DFT results

Task: estimate the RPBE//rev-vdW-DF2 result for the reaction Mo((CH3)3CN)2(N(CH3)2)2* → Mo((CH3)3CN)2(N(CH3)2)* + N(CH3)2* on Mo(110) precovered with 1.7 N(CH3)2 per nm² (slab area 1.75 × 10⁻¹⁴ cm² per cell).
Answer: energy of the transition state relative to the gas-phase reactant 1.01 eV and energy of the transition state less that on the clean surface, both relative to the gas 0.80 eV

Task: estimate the r2SCAN+rVV10//rev-vdW-DF2 result for the conversion of one adsorbed N2H4 to 2 adsorbed NH2 species on the iridium (111) surface precovered by NH at an areal density of 7.8 per nm² (slab area 1.03 × 10⁻¹⁴ cm² per cell) (remark: the same calculation in rev-vdW-DF2 missed its lab check on clean surfaces' barriers; the barrier may be too high, as the path starts above the reactants' lowest state; the layer rearranges into a higher form than its reference, and a lower one may exist; any barrier to entering the layer is left out).
Answer: energy of the transition state relative to the gas-phase reactant -0.47 eV

Q: What does rev-vdW-DF2 give for AlH(CH3)2* dissociation to AlH(CH3)* and CH3* on the Al-terminated θ-CuAl2(001) surface at a precoverage of 6.8 CH3 nm⁻² (slab area 1.46 × 10⁻¹⁴ cm² per cell) (remark: this method missed its lab check on clean surfaces' barriers; the saddle has no imaginary mode on a rigid slab; the surface itself rearranges; the layer rearranges into a higher form than its reference, and a lower one may exist)?
A: The energy of the transition state relative to the gas-phase reactant is -0.29 eV and the energy of the transition state less that on the clean surface, both relative to the gas is 1.07 eV.

Task: estimate the r2SCAN+rVV10//rev-vdW-DF2 result for the reaction HCOOH* → CHOH* + O* on Ru(0001) precovered with 9.8 CO per nm² (1.02 nm² cell) (remark: the same calculation in rev-vdW-DF2 missed its lab check on clean surfaces' barriers; any barrier to entering the layer is left out).
Answer: energy of the transition state relative to the gas-phase reactant 0.09 eV

Task: estimate the r2SCAN+rVV10//rev-vdW-DF2 result for the dissociation of adsorbed CH3OH into adsorbed CH3O and H on CH2CHCH2-precovered Rh(111) (3.0 CH2CHCH2 per nm²) (slab area 1.01 × 10⁻¹⁴ cm² per cell) (remark: the same calculation in rev-vdW-DF2 missed its lab check on clean surfaces' barriers; any barrier to entering the layer is left out; the slab's lower magnetic state isn't used).
Answer: energy of the transition state relative to the gas-phase reactant 0.02 eV

Q: What does RPBE//rev-vdW-DF2 give for *SiF3I → *SiF2I + *F on Mo3Si(110) (Si-terminated) (remark: DFT didn't follow the whole path)?
A: The energy of the transition state relative to the gas-phase reactant is 1.15 eV.

Q: What does r2SCAN+rVV10//rev-vdW-DF2 give for chlorine transfer from adsorbed SiCl3N(C(CH3)(NCH3))(CH3) to the Si-terminated (111) face of CoSi2 (forming SiCl2N(C(CH3)(NCH3))(CH3)* + Cl*) (remark: the same calculation in rev-vdW-DF2 missed its lab check; the saddle is mainly another motion than the bond's breaking)?
A: The energy of the transition state relative to the gas-phase reactant is 0.14 eV.

Q: What does rev-vdW-DF2 give for *CH4 → *CH3 + *H on the Hf/N-terminated HfN(100) facet (remark: this method missed its lab check)?
A: The energy of the transition state relative to the gas-phase reactant is 1.11 eV.

Task: estimate the optB88-vdW//rev-vdW-DF2 result for the reaction SiI2(a) → SiI(a) + I(a) on δ-Ni2Si(100), Ni termination, b < a < c axis convention (remark: the same calculation in rev-vdW-DF2 missed its lab check; the saddle has no imaginary mode on a rigid slab).
Answer: energy of the transition state relative to the gas-phase reactant -3.45 eV

Q: What does r2SCAN+rVV10//rev-vdW-DF2 give for the reaction cyclo[CH(SiH3)CHCHCHCH]* → (Cp)* + SiH3* on Si-terminated TaSi2(10-12) (remark: the same calculation in rev-vdW-DF2 missed its lab check)?
A: The energy of the transition state relative to the gas-phase reactant is -1.02 eV.

Q: What does rev-vdW-DF2 give for the reaction Al(CH3CH(CH2)CH3)2Cl* → Al(CH3CH(CH2)CH3)2* + Cl* on Al/Rh-terminated RhAl(110) (remark: this method missed its lab check)?
A: The energy of the transition state relative to the gas-phase reactant is -1.86 eV.

Q: What does optB88-vdW//rev-vdW-DF2 give for the reaction SiH3N(CH3)2* → SiH2N(CH3)2* + H* on Co/Si-terminated CoSi(100) precovered with 1.3 iPr-amd per nm² (1.56 nm² cell, iPr-amd: N,N'-diisopropylacetamidinate) (remark: the same calculation in rev-vdW-DF2 missed its lab check on clean surfaces' barriers)?
A: The energy of the transition state relative to the gas-phase reactant is -1.12 eV.